First-principles data

Formula; Case; Functional; Remark; Shortest distance from N to the nearest N [Å]; Shortest distance from N to the nearest Mo [Å]; Shortest distance from N to the nearest Ru [Å]; Shortest distance from Mo to the nearest Mo [Å]; Shortest distance from Mo to the nearest Ru [Å]; Shortest distance from Ru to the nearest Ru [Å]
amorphous Ru72Mo18N10 (a-Ru72Mo18N10); quenched from the melt; DFT (PBEsol); a learned potential made the glass; 2.53; 1.96; 1.89; 2.48; 2.36; 2.37